DFT results

| formula | system | theory | remark | result |
|---|---|---|---|---|
| 4H-SiC | F–N complex (F(C)–N(i)), 4H polytype, charge +1, spin 1/2, on the hexagonal site of C, about Cs symmetry, nucleus: C with 4 Si at 1.87 to 1.90 Å, 2.53 Å from the atom with the most spin | r2SCAN on HSE06 geometries | a lower, rearranged state exists | integrated spin magnetization in the atom's Voronoi volume 0.090 electrons |
| non-crystalline In–Ga–Zn oxide with [In]:[Ga]:[Zn] = 1:3:6 | O atom (bonded to 1 In and 3 Zn; 3.62 Å from the defect) at interstitial H (charge -1; as a hydroxyl; nearest metals Zn at 2.4 Å, Zn at 2.4 Å, Zn at 2.6 Å, Zn at 2.7 Å and In at 2.7 Å) | HSE06 on r2SCAN geometries | such values missed their lab check; a learned potential made the glass; it may ionize in a larger cell; metals trap two of the electrons, and in HSE06 such forms are almost never as stable as charge +1 | ¹⁷O quadrupole coupling C_Q (eQV_zz/h) 2.68 MHz |